First-principles data

O vacancy near the amorphous-Al₂O₃/bixbyite-In₂O₃(001) interface, at a depth of 3.0 Å in amorphous Al₂O₃ from interface 1, 3-fold coordinated by Al; HSE06 (remark: one site in one model; one charge is only metastable; not converged with the cell's size; a lower structure may be missing; this method missed its lab check); +2/+1 transition level above the VBM of bixbyite In₂O₃ 5.34 eV; transition level below conduction band of bixbyite In2O3 (+2/+1) -2.74 eV; thermodynamic charge-state transition energy (+2/+1) measured from the valence band top of amorphous Al₂O₃ 5.39 eV; energy from the +2/+1 transition level up to the amorphous Al₂O₃ CBM 0.04 eV; +2/0 transition level above the VBM of bixbyite In₂O₃ 4.07 eV; transition level below conduction band of bixbyite In2O3 (+2/0) -1.47 eV